Computed values

bare α-quartz SiO2(0001), closed by siloxane bridges, one impact of a neutral 25 eV Ar atom, incident along the normal, aimed at a point 0.1 Å from the highest Si atom, on a line that passes 1.57 Å from O at the top and 1.51 Å from O 0.1 Å below the top, slab at 0 K, depths below the host's highest atom, negative above it
functional: r2SCAN molecular dynamics
remark: one trajectory, not a mean
distance between the projectile and the closest atom at time 1.2 fs: 3.49 Å
distance between the projectile and the closest atom at time 7.1 fs: 2.93 Å
distance between the projectile and the closest atom at time 13.1 fs: 2.41 Å
distance between the projectile and the closest atom at time 19.5 fs: 1.83 Å
distance between the projectile and the closest atom at time 24.4 fs: 1.55 Å
distance between the projectile and the closest atom at time 38.5 fs: 2.14 Å

hydroxylated monoclinic HfO2(-111), with 2.3 terminal OH and 2.3 bridging OH per nm², after 4.6 exchanges per nm² of OH for Cl, one impact of a neutral 25 eV Ar atom, incident along the normal, aimed at a point 0.1 Å from the highest Hf atom, on a line that passes 1.97 Å from Cl 1.2 Å above the top and 0.10 Å from Hf 0.3 Å below the top, slab at 0 K, depths below the host's highest atom, negative above it
functional: r2SCAN molecular dynamics
remark: one trajectory, not a mean
distance between the projectile and the closest atom at time 1.2 fs: 3.70 Å
distance between the projectile and the closest atom at time 7.1 fs: 3.17 Å
distance between the projectile and the closest atom at time 13 fs: 2.70 Å
distance between the projectile and the closest atom at time 19 fs: 2.34 Å
distance between the projectile and the closest atom at time 25.2 fs: 2.09 Å
distance between the projectile and the closest atom at time 33.4 fs: 1.61 Å

H/Si(111) at 1 ML on top Si sites with 5.2 H atoms per nm² swapped for Br, one impact of a neutral 25 eV Ar atom, incident along the normal, on a line that passes 0.73 Å from Br 2.2 Å above the top and 0.72 Å from Si at the top, slab at 0 K, depths below the host's highest atom, negative above it
functional: r2SCAN molecular dynamics
remark: one trajectory, not a mean
distance between the projectile and the closest atom at time 1.2 fs: 3.85 Å
distance between the projectile and the closest atom at time 7.1 fs: 3.22 Å
distance between the projectile and the closest atom at time 13 fs: 2.59 Å
distance between the projectile and the closest atom at time 19 fs: 2.01 Å
distance between the projectile and the closest atom at time 26.9 fs: 1.64 Å
distance between the projectile and the closest atom at time 28.5 fs: 1.66 Å